Simulation summary

LiIr3 (space group Imm2), (010)-oriented single crystal, current in the (010) plane at 90° to [100], completely diffuse boundary scattering at the surfaces by r2SCAN + a Boltzmann size-effect model (remark: not checked against measurements; its bulk resistivity comes from a calculation that missed its lab check) -> square-wire resistivity at 295 K and 5 nm linewidth 33.1 μΩ-cm, square-wire resistivity at 295 K and 10 nm linewidth 24.8 μΩ-cm, square-wire resistivity at 295 K and 20 nm linewidth 20.8 μΩ-cm
CaAu2 (space group Imma), (101)-oriented single crystal, current in the (101) plane at 90° to [11-1], completely diffuse boundary scattering at the surfaces by r2SCAN + a Boltzmann size-effect model (remark: not checked against measurements; its bulk resistivity comes from a calculation that missed its lab check) -> square-wire resistivity at 295 K and 5 nm linewidth 57.2 μΩ-cm, square-wire resistivity at 295 K and 10 nm linewidth 35.8 μΩ-cm, square-wire resistivity at 295 K and 20 nm linewidth 25.1 μΩ-cm
Ni3Sn4 (space group C2/m), averaged over orientations, single crystal with fully diffuse surfaces by PBEsol + a Boltzmann size-effect model (remark: not checked against measurements; its bulk resistivity comes from a calculation that missed its lab check) -> square-wire resistivity at 295 K and 5 nm linewidth 47.0 μΩ-cm, square-wire resistivity at 295 K and 10 nm linewidth 30.4 μΩ-cm, square-wire resistivity at 295 K and 20 nm linewidth 22.0 μΩ-cm, square-wire resistivity at 295 K and 50 nm linewidth 17.1 μΩ-cm
Lu2Ni2Al (space group Immm), (011) top surface, current in that plane and perpendicular to [100], single crystal with fully diffuse surfaces by r2SCAN + a Boltzmann size-effect model (remark: not checked against measurements; its bulk resistivity comes from a calculation that missed its lab check) -> square-wire resistivity at 295 K and 5 nm linewidth 61.7 μΩ-cm, square-wire resistivity at 295 K and 10 nm linewidth 45.5 μΩ-cm, square-wire resistivity at 295 K and 20 nm linewidth 37.0 μΩ-cm
Lu2Ni2In (space group Cmmm), (010) top surface, current in that plane and perpendicular to [001], single crystal with fully diffuse surfaces, with the a axis shorter than b by r2SCAN + a Boltzmann size-effect model (remark: not checked against measurements; its bulk resistivity comes from a calculation that missed its lab check) -> square-wire resistivity at 295 K and 5 nm linewidth 19.3 μΩ-cm, square-wire resistivity at 295 K and 10 nm linewidth 14.6 μΩ-cm, square-wire resistivity at 295 K and 20 nm linewidth 12.3 μΩ-cm
LuAlSi (space group Cmcm), (101)-oriented single crystal, current in the (101) plane at 90° to [10-1], completely diffuse boundary scattering at the surfaces by r2SCAN + a Boltzmann size-effect model (remark: not checked against measurements; its bulk resistivity comes from a calculation that missed its lab check) -> square-wire resistivity at 295 K and 5 nm linewidth 99.0 μΩ-cm, square-wire resistivity at 295 K and 10 nm linewidth 61.8 μΩ-cm, square-wire resistivity at 295 K and 20 nm linewidth 43.1 μΩ-cm